1. Gd2Cu2Cd in No. 127: r2SCAN meta-GGA first-neighbor distance r(Cu–Cu) 2.54 Å, shortest Gd–Cu distance 2.90 Å, shortest Cu–Cd distance 3.00 Å
2. NbMoGaC in No. 186: r2SCAN meta-GGA shortest Mo–C distance 2.12 Å, shortest Nb–C distance 2.18 Å, shortest Mo–Ga distance 2.74 Å
3. Ca2EuAsCl3 in No. 123: r2SCAN+rVV10 shortest Ca–As distance 2.88 Å, shortest Ca–Cl distance 2.88 Å, shortest Eu–Cl distance 2.88 Å
4. C6H10O6 in No. 5: r2SCAN+rVV10 shortest H–O distance 1.01 Å, shortest C–H distance 1.09 Å, shortest C–O distance 1.23 Å
5. K2CdPH in No. 11: r2SCAN meta-GGA shortest Cd–H distance 1.97 Å, shortest Cd–P distance 2.64 Å, shortest K–H distance 2.88 Å
6. Ca4AsTe2Br in P2/m: r2SCAN+rVV10 shortest Ca–As distance 2.91 Å, shortest Ca–Te distance 3.06 Å, shortest Ca–Br distance 3.09 Å
7. KNa2PuI6 in No. 146: r2SCAN+U shortest Pu–I distance 3.13 Å, shortest Na–I distance 3.18 Å, shortest K–I distance 3.44 Å
8. ScHf3Pd4 in No. 6: r2SCAN meta-GGA shortest Hf–Pd distance 2.71 Å, shortest Sc–Pd distance 2.73 Å
9. Pd4AgZn3 in No. 47: r2SCAN meta-GGA shortest Pd–Zn distance 2.57 Å, shortest Pd–Ag distance 2.68 Å
10. BaCu4As2 in Cmmm: r2SCAN meta-GGA shortest Cu–As distance 2.40 Å, shortest Ba–As distance 3.44 Å
11. Sc3Hf2Cu3 in No. 71: r2SCAN meta-GGA shortest Hf–Cu distance 2.74 Å, shortest Sc–Cu distance 2.74 Å
12. Nb4ZnGeC2 in P-6m2: r2SCAN meta-GGA shortest Nb–C distance 2.17 Å, shortest Nb–Ge distance 2.71 Å, shortest Nb–Zn distance 2.85 Å
13. CaAg2Au8 in No. 12: r2SCAN meta-GGA shortest Ag–Au distance 2.89 Å, first-neighbor distance r(Au–Au) 2.89 Å, shortest Ca–Au distance 2.97 Å
14. Tl4PuSe4 in No. 12: r2SCAN+rVV10 shortest Pu–Se distance 2.80 Å, shortest Tl–Se distance 2.99 Å
15. CuGa5 in No. 65: r2SCAN meta-GGA shortest Cu–Ga distance 2.43 Å, first-neighbor distance r(Ga–Ga) 2.68 Å
16. SrAg4 in I4/mmm: r2SCAN meta-GGA first-neighbor distance r(Ag–Ag) 2.70 Å, shortest Sr–Ag distance 3.33 Å
17. Cs2N2S in No. 15: r2SCAN+rVV10 first-neighbor distance r(N–N) 1.10 Å, shortest Cs–N distance 3.17 Å, shortest Cs–S distance 3.54 Å
18. Cd4GeS6 in Cc: r2SCAN meta-GGA shortest Ge–S distance 2.19 Å, shortest Cd–S distance 2.54 Å
19. ordered Mg0.5Zn1.5Cu in No. 63: r2SCAN meta-GGA shortest Cu–Zn distance 2.47 Å, shortest Mg–Cu distance 2.72 Å
20. MnUSe4 in No. 10: r2SCAN+rVV10 shortest Mn–Se distance 2.56 Å, shortest U–Se distance 2.69 Å
21. NaSrNpCl6 in No. 163: r2SCAN+U shortest Np–Cl distance 2.76 Å, shortest Sr–Cl distance 2.89 Å, shortest Na–Cl distance 2.90 Å
22. TaVMoRu in No. 99: r2SCAN meta-GGA shortest V–Mo distance 2.62 Å, shortest V–Ru distance 2.70 Å, shortest Ta–Ru distance 2.71 Å
23. Li2PuSn3Se6 in No. 12: r2SCAN+rVV10 shortest Li–Se distance 2.81 Å, shortest Pu–Se distance 2.82 Å, shortest Sn–Se distance 2.91 Å
24. RbTlVCl4 in No. 107: r2SCAN+U+rVV10 shortest V–Cl distance 2.46 Å, shortest Rb–Cl distance 3.18 Å, shortest Tl–Cl distance 3.19 Å